Calculated properties

We ran r2SCAN hyperfine tensor on 3C-SiC:NV⁻ with back Sn+Sn+Sn at an applied strain of (0, 0, −2)% and found that its dipolar part b of the ¹³C hyperfine tensor at C1 is 22.8 MHz.